## clean Ge(100)-p(2×2) surface with asymmetric dimers, surface Ge atom (bonded to 3 Ge, and to C of the adsorbate; 0.4 Å below the adsorbate-free surface's top heavy atom) beside reacted AlMe3 (split into C2H6Al (on Ge) and CH3 (on Ge)), coverage 0.78 per nm²
r2SCAN+rVV10 results
remark: other products may be lower
minimum Ge–Ge bond length: 2.46 angstrom
longest Ge–Ge bond length: 2.51 angstrom
Ge(surface)-C(adsorbate) bond distance: 1.97 angstrom